Computed values

formula, space group, system, method, remark, result
polar Pca2₁ Hf0.5Zr0.5O2 with cation-site fractions of 3.12% Si and 3.12% Ce, -, "stress-free, one quasi-random Hf15Zr15SiCeO64 cell, single domain, axis 1 the long one and 3 along the polarization as counted from fluorite", HSE06, not checked against measurements, "33 component of the piezoelectric strain tensor d -1.1 pm/V; 31 component of the piezoelectric strain tensor d -4.1 pm/V; 32 component of the piezoelectric strain tensor d -2.1 pm/V; 15 component of the piezoelectric strain tensor d -2.8 pm/V; 24 component of the piezoelectric strain tensor d 7.6 pm/V; effective d33,f of a film clamped by its substrate, along c -3.00 pm/V"
aqueous half-reaction [WO3F(OH)]²⁻ + H2O + e⁻ ⇌ [WO2F(OH)3]³⁻, -, -, r2SCAN-D4/SMD//B3LYP-D4 with no outer waters and a literature proton hydration energy, the same calculation in ωB97M-V/SMD missed its lab check; the method's mean absolute error on like measurements is 0.26 V, standard reduction potential vs. SHE -2.68 V
α-quartz GeO2, P3121, interstitial Si, HSE06, a lower state may be missing; a charge may not be stable; the host's gap may be too narrow; the guest may have taken a host atom's site; this method missed its lab check, (+4/+3) transition level above the valence band 1.27 eV; (+4/+3) transition level below the conduction band 4.31 eV; (+3/+2) triple donor level above the valence band 1.39 eV; (+3/+2) triple donor level below the conduction band 4.19 eV
MoF6 on NH-precovered Mo(321) (10.8 NH/nm²), -, 1.11 nm² cell, rev-vdW-DF2, this method missed its lab check on clean surfaces, chemisorption or physisorption energy (negative if bound) -2.52 eV
antipolar Pbca phase of HfO2 with uncompensated oxygen vacancies at 3.12% of the oxygen sites, -, "clamped to the polar phase's (111) plane at +2% biaxial strain, in its own lowest orientation, Hf32O62 cell", PBEsol, not checked against measurements, short lattice constant of the pseudocubic cell 5.045 Å; median of the three pseudocubic lattice parameters 5.063 Å; long-axis lattice parameter of the pseudocubic cell 5.264 Å
Si2 Ti1, "Fddd, #70", "random distribution of Al on the Si sublattice, 2.9 per 100 lattice sites, or 4% of the Si sites", r2SCAN on PBEsol geometries, -, approximate relative contribution of titanium to the PDOS at EF 83 %; approximate relative contribution of silicon to the PDOS at EF 16 %; approximate relative contribution of aluminum to the PDOS at EF 1 %
amorphous GaZnO_x (Ga/Zn = 1/5), -, "Zn atom (neighbours O at 1.92, 2.00 and 2.09 Å; H at 1.67 Å; nearest metal Zn at 2.87 Å; 1.67 Å from the defect) at an O vacancy holding two H (charge +2; as one H on metal and a hydroxyl; the missing O was bonded to 4 Zn; nearest metals Zn at 1.9 Å, Zn at 1.9 Å, Zn at 2.3 Å, Zn at 2.9 Å and Zn at 3.1 Å)", r2SCAN, such values missed their lab check; a learned potential made the glass, ⁶⁷Zn quadrupolar coupling constant C_Q 19.0 MHz; quadrupolar asymmetry 0.26
ordered Ga0.5Al0.5Sb, "P-4m2, #115", "point defect Pb_Ga, an ordered alloy", HSE06, not converged with the cell's size; this method missed its lab check on levels, ZPL position for hole capture by a center of charge 0 0.90 eV; relaxation energy for hole capture in charge state 0 0.14 eV; mean phonon energy of the q → q + 1 hole-capture transition with q = 0 20 meV; lower-bound estimate of the Huang–Rhys parameter S for hole trapping in charge state 0 7.3; classical activation barrier to radiationless hole capture at a centre of charge 0 0.98 eV; vertical emission energy for radiative hole capture by the 0 state 0.75 eV
a-InGaZnO4 terminated by OH at an areal density of 6.9 nm⁻², -, "band of the bend of OH bonded to two Zn (one mode per cell) at the reacting site after the step O-H* + WF6 → O-WF5* + HF, 1.2 nm² cell", r2SCAN+rVV10, "such values missed their lab check in r2SCAN+rVV10; one small patch, and a learned potential made the glass; the product may have lower forms", harmonic frequency 893 cm-1; harmonic wavenumber after deuteration (H → D) 670 cm-1
amorphous GaZnO_x (Ga/Zn = 5/1), -, "O atom (bonded to 2 Ga and 1 Zn; 3.14 Å from the defect) at interstitial H (charge +1; as a hydroxyl; nearest metals Ga at 2.5 Å, Ga at 2.6 Å, Ga at 2.6 Å, Ga at 2.7 Å and Ga at 3.3 Å)", LAK on r2SCAN geometries, such values missed their lab check; a learned potential made the glass; includes a lasting rearrangement of the glass, ¹⁷O QCC (C_Q) 3.35 MHz
a shorted capacitor of wurtzite Al0.67Sc0.33N (0001) between Ti-ended TiN(111) electrodes, -, "8 cation planes thick, ordered alloy with zigzag chains of the rarer cation, rock-salt TiN strained to fit the film, abrupt single-domain model, with 1/3 H added for each outermost cation at its top interface, polarized toward the top interface", RPBE on r2SCAN+rVV10 geometries, not checked against measurements; the electrode is strained by up to 5.6%; includes any change in the interface's reconstruction, "energy change from the stoichiometric interface, relative to H2 at 0 K, uncorrected -0.75 eV per H added"
Si2 W1, "I4/mmm, #139", "vacancy-mediated migration of iron, on W's site, paired with a vacancy of W", RPBE on r2SCAN geometries, the same calculation in r2SCAN missed its lab check; may not be converged with the cell's size; an upper bound, diffusion activation energy at constant vacancy concentration 6.32 eV
AlI2 on Al-terminated ZrAl3(110) with the ZrAl₃-type (D0₂₃) structure, -, -, RPBE//rev-vdW-DF2, "the same calculation in rev-vdW-DF2 missed its lab check; some starts fell apart, so it may be short-lived", "ΔEf (vs. Al(s), HI(g), H2(g)) -2.92 eV"
V_O in a-In-Si-O (In:Si = 5:1), -, mean over sites, DD-PBE0, "a learned potential made the glass; leaves out levels buried in the valence band, so may be too shallow; some of its traps are shallow in r2SCAN, and may ionise in a larger cell", "filled KS defect level referenced to the conduction-band minimum, charge 0 -2.05 eV"
bare W(110), -, "band of the symmetric N-C stretch of CH3 bonded to N (one mode per cell) at the reacting site after the step SiMe3(NMe2) → SiMe3* + NMe2*, 1.1 nm² cell", rev-vdW-DF2, the product may have lower forms, ⟨d⟩ of the stretching bonds 1.478 Å
As1 In1, -, "point defect Sn_As, charge +1, 2 unpaired electrons, no free-carrier scattering", r2SCAN + T-matrix and Boltzmann transport, "this method missed its lab check on dopants that give free carriers; the defect's scattering is probably a little low; leaves out scattering by the defect's spin or reorientation; rough, as its electronic state depends on the k-points; the host's gap nearly or wholly closes in this functional; sensitive to a small gap between the defect's levels", "lattice thermal conductivity at 300 K for a defect concentration of 1 × 10¹⁷ cm⁻³ 24.1 W/m-K; kL (300 K, defect conc. 1e18 cm⁻³) 23.6 W/m-K; lattice thermal conductivity at 300 K for a defect concentration of 1 × 10¹⁹ cm⁻³ 20.1 W/m-K; phonon thermal conductivity at 300 K and a defect density of 1 × 10²⁰ cm⁻³ 12.0 W/m-K; lattice thermal conductivity at 300 K for a defect concentration of 1 × 10²¹ cm⁻³ 5.21 W/m-K"
"reaction TaO(OH)2-OTaO(OH)2 + HO2⁻ (aq, Ta-O cleavage, anion O-O bond kept, Ta2O5 cluster model)", -, "3 further explicit waters, etchant at 1 mol/L, a path on which the metal first binds the new group", r2SCAN-D4/SMD//B3LYP-D4, "this method missed its lab check; includes the metal's uptake of water; the metal may hold too few waters; forms with a further bridge, which can be much lower, were left out", "Gibbs free energy of the reactant complex relative to the separated reactants at 25 °C -122.8 kJ mol⁻¹; ΔG_TS1 relative to the sum of the isolated reactants (Ta–O bond making, T = 25 °C) -116.1 kJ mol⁻¹; ΔG(INT1) at 25 °C relative to separated reactants (scissile bond intact, incoming non-water ligand coordinated to the metal) -129.3 kJ mol⁻¹; Gibbs energy ΔG of transition state 2 (transfer of hydrogen) relative to the infinitely separated reactants at 25 °C -127.5 kJ mol⁻¹; relative Gibbs energy ΔG of INT2 (bond uncleaved, incoming non-water group bound to the metal, 25 °C, separated reactants as zero) -162.2 kJ mol⁻¹; G_rel of intermediate 3 (bond intact, new non-H2O ligand on metal, zero at separated reactants, 25 °C) -178.8 kJ mol⁻¹"
α-cristobalite SiO2(101) surface with 4.9 single silanol groups per nm², -, "band of the O-H stretch of weakly hydrogen-bonded OH bonded to Si (the higher in wavenumber of 2 such; 2 modes per cell) at the reacting site before the step O-SiMe3* + SiCl4 → O-SiCl3* + SiMe3Cl (earlier: SiMe3(NMe2) binds at O-H and loses NMe2 as HNMe2), 1.6 nm² cell", rev-vdW-DF2, such values missed their lab check in r2SCAN+rVV10, harmonic band position averaged over modes with intensities as weights 3608 cm-1
bixbyite Y2O3, -, "Va_O-Va_Y pair, charge 0, spin 1/2, on the Y site with 6 O at a mean 2.28 Å, about C1 symmetry, nucleus: O with 3 Y at 2.12 to 2.22 Å, 3.28 Å from the atom with the most spin", PBEsol on HSE06 geometries, this charge is never the stable one, ¹⁷O A_iso -3.51 MHz; electron–nuclear dipolar coupling constant T for ¹⁷O (A∥ = A_iso + 2T) -10.0 MHz; net unpaired spin inside the atomic Voronoi polyhedron 0.069 electrons
Ir, "Fm-3m, #225", "tungsten impurity atom on the (111) facet, unreconstructed, with the B step (close-packed, with a triangular microfacet), on the vicinal (332) surface with terraces 12.5 Å wide, one W per 8.1 Å of step, with W in place of a top-layer Ir atom in the terrace's middle", RPBE on rescaled PBEsol geometries, -, atomic magnetic moment of tungsten 0.0 μB
bare (0001) surface of α-Al2O3, -, "surface Al atom (bonded to 3 O, and to F of the adsorbate; 0.3 Å above the adsorbate-free surface's top heavy atom; one of 3 alike) beside intact adsorbed TiF4, coverage 0.73 per nm²", r2SCAN ΔSCF on r2SCAN+rVV10 geometries, "its lab check passed, but had no case like this; partly dissociated, with a bond stretched by over 18%", Al 2p3/2 core-level shift with respect to the substrate line 0.45 eV; ΔBE_initial(Al 2p3/2) vs. substrate peak -0.03 eV; core-hole screening contribution to the Al 2p3/2 BE shift relative to the substrate signal 0.48 eV
the gas-phase dissociation Cr(CO)5(SMe2)⁻ (in loosely held pieces) → Cr(CO)5⁻ + Me2S, -, -, ωB97M-V//ωB97X-D3(BJ), not checked against measurements, dissociation energy at 0 K 0.24 eV
SiHI2 adsorbed on Si-terminated CoSi2(111) precovered with 2.7 Me-amd per nm², -, "1.49 nm² cell, Me-amd: N,N'-dimethylacetamidinate", RPBE//rev-vdW-DF2, "the same calculation in rev-vdW-DF2 missed its lab check on clean surfaces; the layer rearranges into a higher form than its reference, and a lower one may exist; the layer has a lower arrangement that the search missed", "formation energy relative to HI(g), SiH4(g) and H2(g) -0.63 eV"
near-interface V_Ga at SiO2/GaN(1-100), -, "4.3 Å into the GaN from interface 2, at a site bonded to 4 N", TASK, one site in one model; one charge is only metastable; the defect moves or rebonds away from this site; not converged with the cell's size; the same calculation in HSE06 missed its lab check, "Et − Ev (+4/+3), GaN -0.60 eV"